Calculated properties

With r2SCAN, we obtain for a sheet of Sc4SeTeS4 (remark: doubtful) a VBM depth below vacuum of 5.80 eV. With PBE+D3(BJ), we obtain for a slab cut parallel to the (001) plane of BrLi (~14 Å thick, outermost Li replaced by Cu) a VBM depth below vacuum of 4.77 eV. Calculations on the (11-20) surface of InGaMgO4 (R3m) (6.7 Å film) with PET-OMat-S (machine-learned potential) yield a specific surface energy of 1.08 J/m². Calculations on a two-dimensional structure of black As (number of layers: 5) with PBE+D3(BJ) yield a density of states N(E) averaged over approximately EF ± 0.2 eV of 0.076 states/eV per atom. Calculations on a two-dimensional structure of Te2W with PBE yield a VBM depth below vacuum of 4.68 eV. With PBEsol, we obtain for the (001) facet of tetragonal MoO2 (film thickness 4.7 Å) a density of states N(E) averaged over approximately EF ± 0.2 eV of 0.335 states/eV per atom. Calculations on Tl6Al2Ga4S3Se9 (Cm) with PBE+D3(BJ) yield a formation energy referenced to the P3m1 phases of Tl2Ga2SSe3 and Tl2Al2SSe3 of -4.128 meV atom⁻¹. Calculations on the (11-20) facet of ordered Sc0.5Al0.5N (R-3m, No. 166) (film thickness 4.5 Å) with LDA (remark: doubtful: it includes the strain energy of another functional's geometry) yield a specific surface energy of 3.40 J/m². Calculations on magnesium substituting for cadmium (MgCd) (site 3 of 4) in Cd6SSe5 (R3, No. 146) (1 out of 12) with AM05 (remark: doubtful: it includes the strain energy of another functional's geometry) yield an energy of substitution of -1.22 eV. With LDA, we obtain for vanadium substituting for tungsten (site 2 of 2) in Mo2SSe7W2 (P3m1, No. 156) (1 out of 6) (remark: doubtful: it includes the strain energy of another functional's geometry) an energy of substitution of -0.44 eV. With r2SCAN+D3(BJ), we obtain for a two-dimensional structure of GaS (R-3m, No. 166) (1-layer-thick film) an energy of cleavage of 0.27 J/m². With SevenNet-l3i5 (machine-learned potential), we obtain for the (001) facet of B1 BaSe (film thickness 13.1 Å) a specific surface energy of 0.26 J/m². With PBEsol, we obtain for vanadium substituting for zirconium in a sheet of NTe2TiZr (1 out of 7) an energy of substitution of 1.50 eV. With RPBE, we obtain for a neutral vacant germanium site (VGe) in ordered RuGe0.25Si0.75 (R3, No. 146) (cell size N_atoms = 32) a computed energy of the lowest unoccupied state relative to the highest occupied state of 0.000 eV. Calculations on the (001) facet of rock-salt LaSb (Fm-3m, No. 225) (film thickness 9.7 Å) with PBEsol yield a specific surface energy of 0.58 J/m². Calculations on ordered Hf0.5Zr0.5N (P4/mmm, No. 123) with r2SCAN yield a density of states N(E) averaged over approximately EF ± 0.4 eV of 0.300 states/eV per atom. Calculations on Ba2ZrSnO6 (Fm-3m) with SCAN (remark: doubtful) yield a reciprocal of the direction-averaged inverse hole effective mass of 1.227 m_0. Calculations on aluminum substituting for cadmium (AlCd) in CdMoO6Te (P-42_1m, No. 113) (1 out of 4) with PBE+D3(BJ) yield a computed widest band gap in the vicinity of the Fermi level of 2.886 eV and a computed energy of the lowest unoccupied state relative to the highest occupied state of 0.000 eV. When undoped CdMoO6Te (tetragonal, P-421m) is measured, the band gap is 3.59 eV. With LDA, we obtain for PtS8SnZr2 (C2/m, No. 12) (remark: doubtful) an average electron effective mass of 0.61 m_0. With PBE, we obtain for Ga4AlP3Sb2 (Cm) a ΔHf of -0.30 eV/atom. Calculations on the (100) facet of AlBrN2Sn (I-4m2, No. 119) (film thickness 5.5 Å) with PET-OMAD-S (machine-learned potential) yield a specific surface energy of 1.00 J/m². With PBE+D3, we obtain for CsRbO2 (Pmmn) a ΔHf of -1.27 eV/atom. Calculations on the (10-10) surface of Zr2CN (R-3m) (4.7 Å film) with PBE yield an E_vac − EF of 4.11 eV. Calculations on the (110) surface of Pb2SeTe (Pmc21) (15.9 Å film) with PBEsol yield an avg. NN distance rNN of 2.977 Å, a geometric slab thickness excluding atomic radii of 12.87 Å and a minimum atomic pair distance r_min of 2.879 Å.